cubic TiSrO₃ (No. 221), Ca substitutional on Sr (Ca_Sr), in the growth that favours it most, with chemical potentials relative to the elements of -5.34 eV for Ca and -5.37 eV for Sr | r²SCAN with HSE06 band edges (remark: not checked against measurements) | formation energy at the VBM for charge state +2 -0.73 eV | formation energy at the VBM for charge state 0 0.24 eV | formation energy with the Fermi level at midgap 0.24 eV
cubic La2O3 (Ia-3), interstitial Pd, with the pure elements as reservoirs | HSE06 (remark: a lower state may be missing; a hybrid suits this metal reservoir poorly; not checked against measurements) | formation energy at the VBM for charge state -3 15.26 eV
InAl3P4 (P-43m), C on P's site, an ordered alloy, in the growth that favours it most, with chemical potentials relative to the elements of 0 eV for C and -0.76 eV for P | r²SCAN with HSE06 band edges (remark: not checked against measurements) | formation energy at the VBM for charge state -1 2.79 eV | formation energy with the Fermi level at midgap 1.59 eV
ferroelectric TaLiO₃, Au substitutional on Ta (Au_Ta), with the pure elements as reservoirs | HSE06 (remark: a hybrid suits this metal reservoir poorly; not checked against measurements) | formation energy at the VBM for charge state 0 12.82 eV | formation energy at the VBM for charge state -1 15.47 eV | formation energy at the VBM for charge state -2 18.13 eV | formation energy at the VBM for charge state -3 21.64 eV | formation energy at the VBM for charge state -4 25.18 eV
bixbyite Sc₂O₃, Ta substitutional on Sc (Ta_Sc), on the 24d site with 6 O neighbours at a mean 2.12 Å, in the growth that favours it most, with chemical potentials relative to the elements of 0 eV for Ta and -2.91 eV for Sc | r²SCAN with HSE06 band edges (remark: not checked against measurements) | formation energy at the VBM for charge state +2 -7.56 eV | formation energy at the VBM for charge state +1 -3.02 eV | formation energy at the VBM for charge state 0 1.62 eV | formation energy at the VBM for charge state -1 6.60 eV | formation energy at the VBM for charge state -2 12.01 eV | formation energy at the VBM for charge state -3 17.68 eV
luzonite AlGa₃As₄, Er substitutional on Al (Er_Al), an ordered alloy, in the growth that favours it most, with chemical potentials relative to the elements of -2.62 eV for Er and -0.34 eV for Al | r²SCAN with HSE06 band edges (remark: the defect may not keep this charge in a larger cell; the guest's 4f shell is frozen; not checked against measurements) | formation energy at the VBM for charge state +1 2.77 eV | formation energy at the VBM for charge state -1 4.54 eV
wurtzite BeO (No. 186), Fe substitutional on Be (Fe_Be), with the pure elements as reservoirs | HSE06 (remark: a hybrid suits this metal reservoir poorly; not checked against measurements) | formation energy at the VBM for charge state -2 19.80 eV | formation energy at the VBM for charge state -3 29.15 eV
TiZrPb₂O₆ (No. 160), Li substitutional on Zr (Li_Zr), with the pure elements as reservoirs | HSE06 (remark: a lower state may be missing; a hybrid suits this metal reservoir poorly; not checked against measurements) | formation energy at the VBM for charge state +3 7.62 eV
AlInP₂ (No. 115), As substitutional on Al (As_Al), in the growth that favours it most, with chemical potentials relative to the elements of -0.02 eV for As and -1.49 eV for Al | r²SCAN with HSE06 band edges (remark: not checked against measurements) | formation energy at the VBM for charge state +2 0.02 eV | formation energy at the VBM for charge state +1 0.64 eV | formation energy at the VBM for charge state 0 1.68 eV | formation energy at the VBM for charge state -1 3.74 eV | formation energy at the VBM for charge state -2 6.12 eV | formation energy with the Fermi level at midgap 1.68 eV
Al7BN8 (Cm), Re on B's site, an ordered alloy, in the growth that favours it most, with chemical potentials relative to the elements of 0 eV for Re and -1.72 eV for B | r²SCAN with HSE06 band edges (remark: the host itself is unstable; the chemical potentials are unsure; not checked against measurements) | formation energy at the VBM for charge state +2 -2.93 eV | formation energy at the VBM for charge state +1 -0.73 eV | formation energy at the VBM for charge state 0 2.26 eV | formation energy at the VBM for charge state -1 6.32 eV | formation energy at the VBM for charge state -2 10.90 eV | formation energy at the VBM for charge state -3 16.11 eV
inverse spinel SnZn₂O₄ (No. 91), Be substitutional on Zn (Be_Zn), on the 4a site with 6 O neighbours at a mean 2.13 Å, in the growth that favours it most, with chemical potentials relative to the elements of -3.15 eV for Be and -0.48 eV for Zn | r²SCAN with HSE06 band edges (remark: not checked against measurements) | formation energy at the VBM for charge state +2 0.52 eV | formation energy at the VBM for charge state 0 1.07 eV | formation energy with the Fermi level at midgap 1.07 eV
Al₃InAs₄ (No. 215), Cu substitutional on Al (Cu_Al), an ordered alloy, in the growth that favours it most, with chemical potentials relative to the elements of 0 eV for Cu and -1.24 eV for Al | r²SCAN with HSE06 band edges (remark: not converged with the cell's size; not checked against measurements) | formation energy at the VBM for charge state +1 1.44 eV